Calculated properties

The reaction N-GaMe2* + NH3 → N-GaMe(NH2)* + CH4 (co-reactant's ligand exchange; following N-H* + GaMe3 → N-GaMe2* + CH4; the grafted Ga is bonded to one N and one NH2 of the surface) on β-phase Si3N4(0001) with surface group densities of 6.0 nm⁻² (NH2) and 6.0 nm⁻² (NH) (1.50 nm² cell) was studied in ωB97M-V//r2SCAN+rVV10 (remark: not checked against measurements), where its precursor-state adsorption energy before reaction (negative = bound) equals -0.43 eV, its energy change on going from the separated reactants to the separated products equals -0.56 eV, its reaction energy ΔE, separated reactants → separated products, at the most favorable site found equals -0.82 eV, its energy change from separated reactants to products still adsorbed on the surface equals -0.72 eV and its product desorption energy equals 0.17 eV.

Within PBEsol on HSE06 geometries, Mg_Al in corundum (aluminum(III) oxide) (charge 0, spin 1/2, about C1 symmetry, nucleus: Mg with 6 O at 1.90 to 2.34 Å, part of the defect, 2.34 Å from the atom with the most spin) (remark: the isotropic part lacks core polarization) is found to have a ²⁵Mg isotropic hyperfine coupling constant of 1.27 MHz and an anisotropic ²⁵Mg hyperfine coupling constant b (A∥ = a + 2b) of -0.27 MHz.

rutile TiO2 codoped with 1 Al_Ti and 1 Ta_Ti per 8 f.u. (lowest arrangement found, (101) film clamped to the lattice of SnO2, space group P1) was studied in r2SCAN+rVV10 (remark: not checked against measurements; for one orientation of the dopants), where its maximum O displacement from the ideal position equals 0.10 Å.

An O atom (bonded to 2 Si at 1.62 to 1.64 Å with an angle of 140°; 3.3 Å from the defect's centre; 0.6 Å into the amorphous SiO2 from the Si/SiO2 interface at the channel's lower face) at a Si dangling bond (backed by three Si, a centre of the Pb family) (charge +1; 1.2 Å into the Si from the Si/SiO2 interface at the channel's lower face) in a stack of HfO2/SiO2 gate stack on Si(110) was studied in HSE06 ΔSCF (remark: atoms' shifts narrowly missed their lab check; one small model of the interface), where its ΔE_B(O 1s) relative to the same atom in the defect-free system equals 0.45 eV.

An In atom (bonded to 6 O; 3.36 Å from the defect) at an O vacancy holding two H (charge +2; as one H on metal and a hydroxyl; the missing O was bonded to 2 In and 1 Ga; nearest metals Ga at 1.9 Å, In at 2.0 Å, In at 2.3 Å, Ga at 3.3 Å and Zn at 3.6 Å) in amorphous InGaZnO4 quenched at 3 K/ps was studied in r2SCAN (remark: not checked against measurements; a learned potential made the glass; without the cell's charged background, about 0.2 eV higher per unit of positive charge; with the core hole its sign may differ), where its initial-state chemical shift of the In 1s binding energy from its mean in the defect-free film equals -0.36 eV and its In 1s binding energy shift in the initial-state approximation, relative to the same atom without the defect equals 0.13 eV.

SiMe3(NMe2) adsorbed on Si(110), with one H on each top Si atom (coverage 0.80 per nm², intact) was studied in r2SCAN+rVV10 (remark: not checked against measurements), where its E_ads (negative for stable adsorption) equals -0.42 eV.

Within RPBE+D4, Si substituting for Mo at the coincidence interface of tetragonal MoSi2(110) with two sheets of graphene (one antisite atom per 0.71 nm², matched at 4:13 surface cells, rotated by 13.9°, graphene strained by 2.1% and 1.8%) (remark: the same calculation in r2SCAN missed its lab check; an idealized interface, with no sites tried inside the graphene) is found to have a Rice–Wang ΔW_sep per antisite atom, antisite on the MoSi2 fracture surface (negative = embrittling) of -0.25 eV.

Within r2SCAN, an O atom (bonded to 2 In and 2 Zn; 3.82 Å from the defect) at an O vacancy holding one H (charge +1; as H on metal; the missing O was bonded to 1 In and 3 Zn; nearest metals Zn at 1.7 Å, In at 2.2 Å, Zn at 2.4 Å, Zn at 2.5 Å and In at 3.3 Å) in amorphous In-Zn oxide (In:Zn = 1:1) (remark: such values missed their lab check; a learned potential made the glass) is found to have a ¹⁷O QCC (C_Q) of 3.45 MHz and a η (EFG) of 0.82.

Within r2SCAN on r2SCAN+rVV10 geometries, a C atom (in C6H18HfN3; bonded to 3 H and N; C-N 1.47 Å; one of 5 alike) of the adsorbed product of the step Hf(NMe2)4 → Hf(NMe2)3* + NMe2* on adsorbate-free Rh (111) facet (coverage 1.01 per nm²) (remark: the product may have lower forms) is found to have a ground-state Bader charge of C of 0.30 e, a Bader charge of C with the core hole (hole charge included) of -0.80 e, a ΔN_Bader of the adsorbate (core-hole state minus ground state, overestimates charge transfer) of 0.61 and a peak-to-peak variation of the initial-state carbon 1s shift among like atoms of 0.09 eV.

A C atom (bonded to 3 H and C) of intact adsorbed EtCOOH on clean C54-TiSi2(001) slab (coverage 0.64 per nm²) was studied in r2SCAN ΔSCF on r2SCAN+rVV10 geometries (remark: not checked against measurements; the thin slab distorts; the surface is metastable, as it has a lower form; a bond of the surface opens), where its C 1s binding energy shift relative to C bonded to 3 H and C in gas-phase propionic acid, after adding the work function of the adsorbate-free surface equals -1.78 eV, its initial-state part of the C 1s shift (relative to C bonded to 3 H and C in gaseous EtCOOH, after adding the adsorbate-free surface's work function) equals 0.31 eV and its final-state (screening) part of the C 1s shift (relative to C bonded to 3 H and C in gaseous EtCOOH, after adding the adsorbate-free surface's work function) equals -2.09 eV.

As on Si's site in alpha-quartz SiO2 (space group P3221) (in its lowest form at each charge) was studied in DD-r2SCAN (remark: not checked against measurements), where its P_min (q = -1, E_F at VBM), lowest principal value of the elastic dipole tensor P_ij (P > 0 for expansion) equals 2.8 eV, its intermediate principal double-force moment of the defect (elastic dipole, positive = expansive), charge -1, Fermi level at the top of the valence band equals 4.0 eV and its maximum principal elastic dipole, charge -1, E_F − E_VBM = 0 (positive for expansion) equals 8.0 eV.

the gas-phase dissociation ZrCl2(NMe2)2⁻ → ZrCl2(NMe2)⁻ + NMe2 was studied in ωB97M-V//ωB97X-D3(BJ) (remark: not checked against measurements), where its ΔE of dissociation at 0 K equals 3.50 eV.